Simulation summary

Compound, Space group, Method, Remark, Relative total energy (Cc phase taken as zero) [meV per atom]
CO2, P42/mnm, r²SCAN, -, 1034
Au2GeSe3, "Cmc2_1, no. 36", r²SCAN, doubtful: it includes the strain energy of another functional's geometry, -31.95
Cu2GeTe3, "Imm2, no. 44", HSE06, doubtful: it includes the strain energy of another functional's geometry, 1.20